Task: estimate the r²SCAN result for Lu2NS(20-21) surface in P63/mmc.
Answer: surface energy σ 1.41 J m⁻²

Q: What does r2SCAN+rVV10 give for tribromofluoromethane(110) surface in Pnma?
A: The surface energy σ is 0.11 J m⁻².

Task: estimate the r2SCAN+rVV10 result for La3SrTe4(201) surface in Cmmm.
Answer: surface energy σ 0.55 J m⁻²

Task: estimate the r2SCAN+rVV10 result for the (102) surface of Zn4TeSe3 in I-42m.
Answer: surface energy σ 0.51 J m⁻²

Q: What does r²SCAN give for Hf8NNi4(011) surface in Imma (ISPIN = 1)?
A: The surface energy σ is 2.17 J m⁻².

Q: What does r2SCAN+rVV10 give for SbTe5(111) surface in P2/m?
A: The surface energy σ is 0.30 J m⁻².

Q: What does r²SCAN give for IrO6Sc3(21-34) surface in R-3?
A: The surface energy σ is 1.53 J m⁻².

Q: What does r²SCAN give for the (101) surface of Zr3Ru in I-42m?
A: The surface energy σ is 1.75 J m⁻².

Task: estimate the r2SCAN+rVV10 result for Be3Ta2Zn(01-12) surface in R-3m.
Answer: surface energy σ 2.98 J m⁻²

Task: estimate the r²SCAN result for Ni4Sc3Ti(103) surface in P4/mmm (ISPIN = 1).
Answer: surface energy σ 1.65 J m⁻²

Task: estimate the r²SCAN result for Pd2SrZn2(103) surface in I4/mmm.
Answer: surface energy σ 0.94 J m⁻²

Task: estimate the r2SCAN+rVV10 result for In2Sc3Se6(001) surface in C2/m.
Answer: surface energy σ 0.17 J m⁻²

Task: estimate the r²SCAN result for the (10-11) surface of NdFe4Co in P-6m2.
Answer: surface energy σ 1.96 J m⁻²

Task: estimate the r2SCAN+U result for a (0001) slab of eskolaite (chromia).
Answer: surface energy σ 1.91 J m⁻²

Q: What does r²SCAN give for In8LiPd6(2-1-13) surface in R-3?
A: The surface energy σ is 0.98 J m⁻².

Task: estimate the r2SCAN+rVV10 result for the (31-1) surface of Li2SrBr4 in C2/m.
Answer: surface energy σ 0.26 J m⁻²

Task: estimate the r²SCAN result for rubidium ruthenate(010) surface in Pnma.
Answer: surface energy σ 0.27 J m⁻²

Task: estimate the r²SCAN result for BeCoNi4(102) surface in P4/mmm.
Answer: surface energy σ 2.43 J m⁻²

Task: estimate the r²SCAN result for the (100) surface of Ca2HfO4 in P42/ncm (remark: may be polar).
Answer: surface energy σ 2.56 J m⁻²

Q: What does r²SCAN give for CaGeMg3N4(11-2) surface in Cm (remark: may be polar)?
A: The surface energy σ is 1.51 J m⁻².

Task: estimate the r²SCAN result for NbO6TeTl(121) surface in Ima2.
Answer: surface energy σ 0.93 J m⁻²

Task: estimate the r2SCAN+rVV10 result for bismuth oxysulfide(110) surface in Pnnm.
Answer: surface energy σ 0.77 J m⁻²

Q: What does r²SCAN give for Li2O6TeZr(10-17) surface in R3?
A: The surface energy σ is 1.54 J m⁻².

Task: estimate the r²SCAN result for the (110) surface of MgCr2Nb2S8 in Imm2.
Answer: surface energy σ 0.45 J m⁻²

Task: estimate the GGA-PBEsol result for the (131) surface of Li6Sr5 in Cmmm.
Answer: surface energy σ 0.42 J m⁻²

Q: What does r²SCAN give for Ga3La2Pt4(131) surface in Cmce (remark: perhaps lowered by a distortion)?
A: The surface energy σ is 1.09 J m⁻².

Task: estimate the r²SCAN result for the (10-10) surface of LaCrTeO6 in P-31c.
Answer: surface energy σ 1.29 J m⁻²

Task: estimate the r2SCAN+rVV10 result for LiMgPdSn-type AlCoFeTi(110) surface (ISPIN = 1).
Answer: surface energy σ 3.26 J m⁻²

Task: estimate the r2SCAN+rVV10 result for molybdenum digermanide(001) surface in Pnma.
Answer: surface energy σ 1.96 J m⁻²

Task: estimate the r²SCAN result for BaGa2Se6Si(100) surface in P1 (remark: may be polar).
Answer: surface energy σ 0.48 J m⁻²

Q: What does r²SCAN give for Al2Cu5Pd(010) surface in Pbam?
A: The surface energy σ is 1.76 J m⁻².

Q: What does r²SCAN give for the (01-12) surface of Pd2SnSe3 in P-3m1?
A: The surface energy σ is 0.39 J m⁻².